Computed values

Calculations on a Ga atom (with a share of the trapped electrons; neighbours O at 1.90, 1.93 and 1.94 Å; nearest metal Ga at 2.62 Å; 1.71 Å from the defect) at an O vacancy with one H 2.3 Å away (charge -1; as H on metal; the missing O was bonded to 1 In and 3 Ga; the metals nearest to the vacant site are Ga at 1.6 Å, Ga at 1.7 Å, Ga at 2.3 Å, In at 2.7 Å and Ga at 3.3 Å) in amorphous InGaO_x (In/Ga = 1/2) with r²SCAN (remark: not checked against measurements; a learned potential made the glass; metals trap two of the electrons, and in HSE06 such forms are almost never as stable as charge +1; without the cell's charged background, about 0.2 eV higher per unit of positive charge; with the core hole its sign may differ) yield an initial-state Ga 1s binding-energy shift (relative to its element's mean in the defect-free film) of 0.30 eV and an initial-state Ga 1s binding-energy shift (relative to the same atom without the defect) of 0.02 eV.
Calculations on a Ga atom (bonded to 4 O; 2.69 Å from the defect) at an O vacancy with one H 3.0 Å away (charge -1; as H on metal; the missing O was bonded to 1 In, 1 Ga and 1 Zn; the metals nearest to the vacant site are Zn at 1.6 Å, In at 2.0 Å, Ga at 2.5 Å, Zn at 3.1 Å and Zn at 3.5 Å) in amorphous InGaZnO4 generated with a cooling rate of 270 K/ps with r²SCAN (remark: not checked against measurements; a learned potential made the glass; it may ionize in a larger cell; metals trap two of the electrons, and in HSE06 such forms are almost never as stable as charge +1; includes a lasting rearrangement of the glass; without the cell's charged background, about 0.2 eV higher per unit of positive charge; with the core hole its sign may differ) yield an initial-state Ga 1s binding-energy shift (relative to its element's mean in the defect-free film) of -0.13 eV and an initial-state Ga 1s binding-energy shift (relative to the same atom without the defect) of 0.12 eV.
Calculations on a Ga atom (with a share of the trapped electrons; neighbours O at 1.91, 1.95 and 2.02 Å; nearest metal In at 2.67 Å; 4.46 Å from the defect) at interstitial H (charge -1; as a hydroxyl; nearest metals Ga at 2.3 Å, Ga at 2.5 Å, In at 2.5 Å, In at 3.2 Å and In at 3.2 Å) in amorphous InGaO_x (In/Ga = 1/1) with r²SCAN (remark: not checked against measurements; a learned potential made the glass; metals trap two of the electrons, and in HSE06 such forms are almost never as stable as charge +1; includes a lasting rearrangement of the glass; without the cell's charged background, about 0.2 eV higher per unit of positive charge; with the core hole its sign may differ) yield an initial-state Ga 1s binding-energy shift (relative to its element's mean in the defect-free film) of 0.08 eV and an initial-state Ga 1s binding-energy shift (relative to the same atom without the defect) of -0.01 eV.
With r²SCAN, we obtain for a Ga atom (bonded to 5 O; 3.84 Å from the defect) at an O vacancy (charge +2; the missing O was bonded to 3 In and 1 Ga; nearest metals Ga at 1.8 Å, In at 2.1 Å, In at 2.1 Å, In at 2.6 Å and Ga at 3.8 Å) in amorphous InGaO_x (In/Ga = 2/1) (remark: not checked against measurements; a learned potential made the glass; includes a lasting rearrangement of the glass; without the cell's charged background, about 0.2 eV higher per unit of positive charge; with the core hole its sign may differ) an initial-state Ga 1s binding-energy shift (relative to its element's mean in the defect-free film) of -0.25 eV and an initial-state Ga 1s binding-energy shift (relative to the same atom without the defect) of 0.17 eV.
With r²SCAN, we obtain for a Ga atom (neighbours O at 1.89, 1.94, 1.94 and 1.97 Å; H at 1.65 Å; nearest metal Ga at 2.79 Å; 1.65 Å from the defect) at interstitial H (charge -1; as H on metal; nearest metals Ga at 1.7 Å, Ga at 1.8 Å, Ga at 2.6 Å, Ga at 2.9 Å and Ga at 3.2 Å) in non-crystalline Ga2O3 (remark: not checked against measurements; a learned potential made the glass; usually not the lowest form at this charge; without the cell's charged background, about 0.2 eV higher per unit of positive charge; with the core hole its sign may differ) an initial-state Ga 1s binding-energy shift (relative to its element's mean in the defect-free film) of -0.15 eV and an initial-state Ga 1s binding-energy shift (relative to the same atom without the defect) of -0.66 eV.
Calculations on a Ga atom (bonded to 5 O; 3.92 Å from the defect) at an O vacancy (charge 0; the missing O was bonded to 2 Ga and 1 Zn; nearest metals Ga at 1.6 Å, Ga at 1.7 Å, Zn at 2.7 Å, Ga at 3.4 Å and Zn at 3.5 Å) in amorphous In-Ga-Zn oxide (In:Ga:Zn = 2:3:1) with r²SCAN (remark: not checked against measurements; a learned potential made the glass; with the core hole its sign may differ) yield an initial-state Ga 1s binding-energy shift (relative to its element's mean in the defect-free film) of -0.48 eV and an initial-state Ga 1s binding-energy shift (relative to the same atom without the defect) of -0.02 eV.
Calculations on a Ga atom (bonded to 5 O; 3.98 Å from the defect) at an O vacancy (charge 0; the missing O was bonded to 1 Ga and 3 Zn; nearest metals Zn at 1.5 Å, Zn at 1.6 Å, Zn at 1.9 Å, Ga at 1.9 Å and Zn at 3.7 Å) in amorphous GaZnO_x (Ga/Zn = 1/1) with r²SCAN (remark: not checked against measurements; a learned potential made the glass; with the core hole its sign may differ) yield an initial-state Ga 1s binding-energy shift (relative to its element's mean in the defect-free film) of -0.28 eV and an initial-state Ga 1s binding-energy shift (relative to the same atom without the defect) of 0.06 eV.
With r²SCAN, we obtain for a Ga atom (bonded to 4 O; 3.86 Å from the defect) at an O vacancy (charge +2; the missing O was bonded to 3 Ga; nearest metals Ga at 2.2 Å, Ga at 2.3 Å, Ga at 2.3 Å, Ga at 3.4 Å and In at 3.4 Å) in amorphous InGaO_x (In/Ga = 1/5) (remark: not checked against measurements; a learned potential made the glass; without the cell's charged background, about 0.2 eV higher per unit of positive charge; with the core hole its sign may differ) an initial-state Ga 1s binding-energy shift (relative to its element's mean in the defect-free film) of 0.07 eV and an initial-state Ga 1s binding-energy shift (relative to the same atom without the defect) of 0.03 eV.
Calculations on a Ga atom (neighbours O at 1.81, 1.81, 1.86 and 1.94 Å; nearest metal Zn at 3.11 Å; 3.5 Å from the defect) at an O vacancy (charge +2; the missing O was bonded to 1 In and 2 Ga; nearest metals In at 1.9 Å, Ga at 2.2 Å, Ga at 2.7 Å, Ga at 3.4 Å and Ga at 3.5 Å) in amorphous oxide with a metal composition of In:Ga:Zn = 3:2:1 with r²SCAN (remark: not checked against measurements; a learned potential made the glass; includes a lasting rearrangement of the glass; without the cell's charged background, about 0.2 eV higher per unit of positive charge; with the core hole its sign may differ) yield an initial-state Ga 1s binding-energy shift (relative to its element's mean in the defect-free film) of -0.70 eV and an initial-state Ga 1s binding-energy shift (relative to the same atom without the defect) of -0.59 eV.
With r²SCAN, we obtain for a Ga atom (with a share of the trapped electrons; neighbours O at 1.90, 1.91 and 1.92 Å; nearest metal In at 2.63 Å; 1.53 Å from the defect) at an O vacancy with one H 2.8 Å away (charge -1; as H on metal; the missing O was bonded to 1 In, 1 Ga and 2 Zn; the metals nearest to the vacant site are Ga at 1.5 Å, In at 1.8 Å, Zn at 2.7 Å, Zn at 2.9 Å and Zn at 3.0 Å) in amorphous oxide with a metal composition of In:Ga:Zn = 3:1:2 (remark: not checked against measurements; a learned potential made the glass; it may ionize in a larger cell; metals trap two of the electrons, and in HSE06 such forms are almost never as stable as charge +1; without the cell's charged background, about 0.2 eV higher per unit of positive charge; with the core hole its sign may differ) an initial-state Ga 1s binding-energy shift (relative to its element's mean in the defect-free film) of -0.22 eV and an initial-state Ga 1s binding-energy shift (relative to the same atom without the defect) of -0.27 eV.
With r²SCAN, we obtain for a Ga atom (bonded to 4 O; 2.70 Å from the defect) at interstitial H (charge -1; as H on metal; nearest metals Zn at 1.6 Å, Ga at 1.8 Å, Ga at 2.7 Å, Ga at 2.8 Å and Ga at 2.8 Å) in amorphous GaZnO_x (Ga/Zn = 5/1) (remark: not checked against measurements; a learned potential made the glass; usually not the lowest form at this charge; without the cell's charged background, about 0.2 eV higher per unit of positive charge; with the core hole its sign may differ) an initial-state Ga 1s binding-energy shift (relative to its element's mean in the defect-free film) of 0.03 eV and an initial-state Ga 1s binding-energy shift (relative to the same atom without the defect) of -0.04 eV.
Calculations on a Ga atom (with a share of the trapped electrons; neighbours O at 1.87, 1.91 and 1.96 Å; nearest metal Zn at 2.48 Å; 4.16 Å from the defect) at interstitial H (charge -1; as a hydroxyl; nearest metals Zn at 2.4 Å, Zn at 2.5 Å, Zn at 2.5 Å, Zn at 2.6 Å and Ga at 2.8 Å) in amorphous GaZnO_x (Ga/Zn = 1/5) with r²SCAN (remark: not checked against measurements; a learned potential made the glass; metals trap two of the electrons, and in HSE06 such forms are almost never as stable as charge +1; includes a lasting rearrangement of the glass; without the cell's charged background, about 0.2 eV higher per unit of positive charge; with the core hole its sign may differ) yield an initial-state Ga 1s binding-energy shift (relative to its element's mean in the defect-free film) of 0.19 eV and an initial-state Ga 1s binding-energy shift (relative to the same atom without the defect) of 0.15 eV.
With r²SCAN, we obtain for a Ga atom (with a share of the trapped electrons; neighbours O at 1.88, 1.94, 1.98 and 2.15 Å; nearest metal In at 2.59 Å; 2.0 Å from the defect) at an O vacancy holding one H (charge -1; as H on metal; the missing O was bonded to 1 In, 1 Ga and 2 Zn; nearest metals Zn at 1.9 Å, Zn at 2.0 Å, Ga at 2.0 Å, In at 2.2 Å and Zn at 2.8 Å) in amorphous oxide with a metal composition of In:Ga:Zn = 1:3:6 (remark: not checked against measurements; a learned potential made the glass; it may ionize in a larger cell; metals trap two of the electrons, and in HSE06 such forms are almost never as stable as charge +1; without the cell's charged background, about 0.2 eV higher per unit of positive charge; with the core hole its sign may differ) an initial-state Ga 1s binding-energy shift (relative to its element's mean in the defect-free film) of -0.15 eV and an initial-state Ga 1s binding-energy shift (relative to the same atom without the defect) of -0.08 eV.
With r²SCAN, we obtain for a Ga atom (bonded to 5 O; to 4 O without the defect; 3.46 Å from the defect) at an O vacancy holding two H (charge 0; as two H on metals; the missing O was bonded to 1 In, 1 Ga and 1 Zn; nearest metals Ga at 1.7 Å, Zn at 2.1 Å, In at 2.3 Å, Ga at 3.3 Å and Ga at 3.7 Å) in amorphous oxide with a metal composition of In:Ga:Zn = 1:4:1 (remark: not checked against measurements; a learned potential made the glass; with the core hole its sign may differ) an initial-state Ga 1s binding-energy shift (relative to its element's mean in the defect-free film) of 0.19 eV and an initial-state Ga 1s binding-energy shift (relative to the same atom without the defect) of -0.05 eV.
With r²SCAN, we obtain for a Ga atom (neighbours O at 1.82, 1.88 and 1.88 Å; H at 1.59 Å; nearest metal Zn at 2.82 Å; 1.59 Å from the defect) at interstitial H (charge -1; as H on metal; nearest metals Ga at 1.6 Å, Zn at 1.7 Å, Zn at 2.8 Å, Ga at 3.1 Å and Zn at 3.4 Å) in amorphous GaZnO_x (Ga/Zn = 1/2) (remark: not checked against measurements; a learned potential made the glass; usually not the lowest form at this charge; includes a lasting rearrangement of the glass; without the cell's charged background, about 0.2 eV higher per unit of positive charge; with the core hole its sign may differ) an initial-state Ga 1s binding-energy shift (relative to its element's mean in the defect-free film) of 0.09 eV and an initial-state Ga 1s binding-energy shift (relative to the same atom without the defect) of -0.20 eV.
With r²SCAN, we obtain for a Ga atom (neighbours O at 1.83, 1.85 and 1.87 Å; H at 1.63 Å; nearest metal Zn at 2.97 Å; 1.63 Å from the defect) at an O vacancy holding two H (charge 0; as two H on metals; the missing O was bonded to 1 In, 1 Ga and 2 Zn; nearest metals Ga at 1.8 Å, Zn at 2.1 Å, In at 2.4 Å, Zn at 2.6 Å and Ga at 3.3 Å) in amorphous oxide with a metal composition of In:Ga:Zn = 1:1:4 (remark: not checked against measurements; a learned potential made the glass; with the core hole its sign may differ) an initial-state Ga 1s binding-energy shift (relative to its element's mean in the defect-free film) of 0.55 eV and an initial-state Ga 1s binding-energy shift (relative to the same atom without the defect) of 0.45 eV.
With r²SCAN, we obtain for a Ga atom (bonded to 4 O; 3.52 Å from the defect) at interstitial H (charge -1; as H on metal; nearest metals Zn at 1.8 Å, Zn at 1.8 Å, Zn at 2.5 Å, Zn at 2.7 Å and In at 3.0 Å) in amorphous oxide with a metal composition of In:Ga:Zn = 1:1:2 (remark: not checked against measurements; a learned potential made the glass; usually not the lowest form at this charge; without the cell's charged background, about 0.2 eV higher per unit of positive charge; with the core hole its sign may differ) an initial-state Ga 1s binding-energy shift (relative to its element's mean in the defect-free film) of -0.18 eV and an initial-state Ga 1s binding-energy shift (relative to the same atom without the defect) of 0.01 eV.
Calculations on a Ga atom (bonded to 4 O; 3.74 Å from the defect) at an O vacancy holding one H (charge -1; as H on metal; the missing O was bonded to 1 Ga and 2 Zn; nearest metals Zn at 1.6 Å, Ga at 1.6 Å, Zn at 2.6 Å, Zn at 2.7 Å and Zn at 3.4 Å) in amorphous oxide with a metal composition of In:Ga:Zn = 2:1:1 with r²SCAN (remark: not checked against measurements; a learned potential made the glass; it may ionize in a larger cell; metals trap two of the electrons, and in HSE06 such forms are almost never as stable as charge +1; without the cell's charged background, about 0.2 eV higher per unit of positive charge; with the core hole its sign may differ) yield an initial-state Ga 1s binding-energy shift (relative to its element's mean in the defect-free film) of -0.25 eV and an initial-state Ga 1s binding-energy shift (relative to the same atom without the defect) of -0.01 eV.